First-principles data

| formula | space group | method | heat of formation [eV atom⁻¹] |
|---|---|---|---|
| VRh | P2/m | RPA@r2SCAN | -0.42 |